First-principles data

compound  space group  method  remark  total magnetic moment per atom [μB/atom]
triclinic KInF$_{3}$  P$\bar{1}$  r²SCAN  -  0.00
CdSnSiS4  I-4  r2SCAN+rVV10  -  0.00
tetragonal BaHoCu$_{2}$O$_{5}$  P4/mmm  r²SCAN  4f moments left out  0.00
Zr4InC3  R-3m  r²SCAN  -  0.00